At the CCSD(T)//ωB97X-D3(BJ) level, the gas-phase reaction e + HSCH2CH2SH → HSCH2CH2S + H⁺ + 2e (parent molecule: 1,2-ethanedithiol) (remark: not checked against measurements) shows a reaction threshold energy from thermochemistry at 0 K of 17.29 eV.
According to PBE0-D3(BJ)//ωB97X-D3(BJ), the gas-phase reaction e + GeBr2I → GeBrI + Br⁺ + 2e (remark: not checked against measurements) has a reaction threshold energy from thermochemistry at 0 K of 13.46 eV.
According to ωB97M-V//ωB97X-D3(BJ), the gas-phase dissociative ionization e⁻ + (SiMe2O)3 → C5H15O3Si3 (SMILES C[Si]1O[Si](C)(C)O[Si](C)(C)O1) + CH3⁺ + 2 e⁻ (parent molecule: hexamethylcyclotrisiloxane) (remark: not checked against measurements) has a reaction threshold energy from thermochemistry at 0 K of 13.91 eV.
According to CCSD(T)//ωB97X-D3(BJ), the gas-phase dissociative electron attachment e⁻ + Si(allyl)F3 → SiF3 + allyl⁻ (remark: not checked against measurements) has a reaction threshold energy from thermochemistry at 0 K of 3.17 eV.
At the ωB97M-V//ωB97X-D3(BJ) level, the gas-phase ion-pair formation e⁻ + GaCl(NMe3) → GaCl⁻ + NMe3⁺ + e⁻ (remark: not checked against measurements) shows a reaction threshold energy from thermochemistry at 0 K of 8.12 eV.
According to PBE0-D3(BJ)//ωB97X-D3(BJ), electron-impact ion-pair formation from gas-phase AsHF giving AsH⁺ and F⁻ (remark: not checked against measurements) has a reaction threshold energy from thermochemistry at 0 K of 10.55 eV.
According to B2GP-PLYP-D3(BJ)//ωB97X-D3(BJ), the gas-phase dissociative ionization e⁻ + MeNHNH2 → CH3NHNH + H⁺ + 2 e⁻ (parent molecule: methylhydrazine) (remark: this method's mean absolute error is over its lab check's limit) has a reaction threshold energy from thermochemistry at 0 K of 16.89 eV.
At the r2SCAN-D4//ωB97X-D3(BJ) level, the gas-phase ion-pair formation e⁻ + SiMe2 → SiMe⁺ + CH3⁻ + e⁻ (remark: not checked against measurements) shows a reaction threshold energy from thermochemistry at 0 K of 10.21 eV.